Compound & Space group & System & Theory & Remark & Result \\
\hline
GaP & #216 & Bi substituting for P at the (110) antiphase boundary, with an in-plane translation away from the ideal structure, q = 0 & r2SCAN (VASP) & not checked against measurements; the reference site may not be converged & segregation energy at the site closest to the fault plane (negative = bound) -0.260 eV \\
W & #229 & Sn substituting for W at the (112) coherent twin boundary & r²SCAN & not checked against measurements & segregation energy at the site closest to the fault plane (negative = bound) -0.222 eV; ΔE_seg (most favorable site near the fault, negative = segregation favored) -0.388 eV \\
SiC & #216 & S substituting for C at the (110) antiphase boundary, with an in-plane translation away from the ideal structure, q = 0 & PBEsol on r2SCAN geometries & not checked against measurements; the reference site may not be converged; the charge may not stay on the guest & segregation energy at the site closest to the fault plane (negative = bound) -0.252 eV \\
GaAs & #216 & Mg substituting for Ga at the (110) antiphase boundary, with an in-plane translation away from the ideal structure, q = -1 & HSE06 on r2SCAN geometries (VASP) & not checked against measurements; the reference site may not be converged & segregation energy at the site closest to the fault plane (negative = bound) 0.619 eV; ΔE_seg (most favorable site near the fault, negative = segregation favored) -0.099 eV \\
AlAs & F-43m & As on Al's site at the antiphase boundary on (110), after sliding sideways from the ideal structure, charge 0 & r²SCAN & not checked against measurements; the reference site may not be converged & segregation energy at the site closest to the fault plane (negative = bound) -0.846 eV \\
AlSb & #216 & Y_Al at the (111) intrinsic stacking fault, q = 0 & PBEsol on rescaled r2SCAN geometries (VASP) & not checked against measurements & segregation energy at the site closest to the fault plane (negative = bound) -0.121 eV \\
Al & #225 & S replacing Al at the peak of the γ-surface path for a 1/6[11-2] displacement on (111) & r²SCAN & not checked against measurements; a lower structure may be missing & segregation energy at the site closest to the fault plane (negative = bound) -0.335 eV; Δγ per 1% of sites (dilute random solution estimate) -22.0 mJ/m² \\
Si & P63/mmc & interstitial H at the I3 (T2) stacking fault on (0001), charge +1 & HSE06 on r2SCAN geometries & not checked against measurements & E_seg at the lowest-energy site in or beside the fault (negative means bound) -0.014 eV \\
Pt & Fm-3m & Nb on Pt's site at the intrinsic stacking fault on (111) & PBEsol on r2SCAN geometries & not checked against measurements & segregation energy at the site closest to the fault plane (negative = bound) -0.100 eV \\
Ru & #194 & Re substituting for Ru at the (10-12) coherent twin boundary & PBEsol on r2SCAN geometries & not checked against measurements & segregation energy E_seg at the fault-plane site with the smaller atomic volume, negative if segregation is favourable 0.010 eV \\
Cu & #225 & Pd replacing Cu at the peak of the γ-surface path for a 1/2[1-10] displacement on (110) & RPBE on r2SCAN geometries & not checked against measurements & segregation energy at the site closest to the fault plane (negative = bound) 0.085 eV; ΔE_seg (most favorable site near the fault, negative = segregation favored) 0.009 eV \\
GaSb & #216 & Al substituting for Ga at the (111) coherent twin boundary, twinned by rotation, not reflection, net charge 0 & r²SCAN & not checked against measurements & segregation energy at the site closest to the fault plane (negative = bound) -0.004 eV; ΔE_seg (most favorable site near the fault, negative = segregation favored) -0.008 eV; Δγ per 1% of sites (dilute random solution estimate) -0.1 mJ/m² \\
TiSi2 & #70 & S_Si at the (001) stacking fault, 1/4[110] translation, with b the shortest axis and c the longest & r²SCAN & not checked against measurements & segregation energy at the site closest to the fault plane (negative = bound) -0.164 eV \\
Au & Fm-3m & Fe on Au's site at the coherent twin boundary on (111) & RPBE on r2SCAN geometries & not checked against measurements; an electronic state is unsure & segregation energy at the site closest to the fault plane (negative = bound) 0.047 eV; ΔE_seg (most favorable site near the fault, negative = segregation favored) 0.012 eV \\
WSi2 & #139 & Cu_W at the (110) stacking fault, fault vector 1/4[1-11] & r²SCAN & not checked against measurements & segregation energy at the site closest to the fault plane (negative = bound) 0.480 eV; ΔE_seg (most favorable site near the fault, negative = segregation favored) -0.319 eV \\
Ge substituting for one Al atom in the outermost atomic layer of Al-terminated θ-CuAl2(001) & - & - & RPBE on rescaled rev-vdW-DF2 geometries & the same calculation in rev-vdW-DF2 missed its lab check on pure metals; reference state: not fully relaxed; reference state: run without spin, though it may be magnetic & solute segregation energy (zero at the corresponding site 4.7 Å deep, negative where this site is more stable) -0.46 eV \\
Ge & Fd-3m & Ga on Ge's site at the extrinsic stacking fault on (111), charge -1 & r2SCAN (VASP) & not checked against measurements & segregation energy at the site closest to the fault plane (negative = bound) 0.018 eV; ΔE_seg (most favorable site near the fault, negative = segregation favored) 0.012 eV \\
RuAl & Pm-3m & Cu on Al's site at the antiphase boundary on (110), with a shift of 1/2[1-11], after sliding sideways from the ideal structure & RPBE on r2SCAN geometries & not checked against measurements & segregation energy at the site closest to the fault plane (negative = bound) -0.351 eV \\
CdTe & #216 & Be_Cd at the (111) intrinsic stacking fault, q = 0 & PBEsol on r2SCAN geometries & not checked against measurements & segregation energy at the site closest to the fault plane (negative = bound) 0.018 eV; ΔE_seg (most favorable site near the fault, negative = segregation favored) 0.000 eV \\
Mo & #229 & Ni substituting for Mo at the (112) coherent twin boundary & r²SCAN & not checked against measurements & segregation energy at the site closest to the fault plane (negative = bound) -0.232 eV; ΔE_seg (most favorable site near the fault, negative = segregation favored) -0.486 eV \\
AlNi & #221 & Sc substituting for Ni at the (110) antiphase boundary, displacement vector 1/2[1-11], after lateral displacement from the ideal structure & PBEsol on r2SCAN geometries & not checked against measurements & segregation energy at the site closest to the fault plane (negative = bound) -0.592 eV \\
ZnO & #186 & substitutional Ca on the Zn site at the (10-10) IDB*, q = 0 & PBEsol on r2SCAN geometries & not checked against measurements & segregation energy at the site closest to the fault plane (negative = bound) -0.085 eV \\
Hf & #194 & lithium on a hafnium site at an I2-type (0001) stacking fault & PBEsol on r2SCAN geometries & not checked against measurements & segregation energy at the site closest to the fault plane (negative = bound) -0.052 eV \\
Co/Si-terminated CoSi(100) with one Si atom 3.0 Å below the surface replaced by Mg & - & - & BEEF-vdW on rescaled rev-vdW-DF2 geometries & the same calculation in rev-vdW-DF2 missed its lab check on pure metals & solute segregation energy (zero at the corresponding site 4.4 Å deep, negative where this site is more stable) 0.00 eV \\